DFT results

In the lab, Cu2O (Cu2O type, Pn-3m) shows a Poisson's ratio of 0.453 (293 K, Hill average from single-crystal elastic constants, ultrasonic pulse). In the lab, Cu2O (cuprite, Pn-3m) shows a shear modulus of 10.35 GPa, a Young's modulus of 30.12 GPa, a density of 6.15 g/cm³ and a bulk modulus of 110 GPa (low-temperature limit). r2SCAN meta-GGA predicts that Cu2O (Imma) has a G of 18.8 GPa, a Young's modulus of 51.0 GPa, a lateral contraction ratio ν of 0.35, a ρ of 6.07 g cm⁻³, a bulk modulus of 35.9 GPa and a Ranganathan–Ostoja-Starzewski anisotropy index of 13.
r2SCAN meta-GGA predicts that ScTi2Nb (P4/mmm) has a lightness in the CIE L*a*b* color space of 77, a redness (a*) of -1, a b* coordinate in CIELAB colour space of 1 and a C*_ab of 2.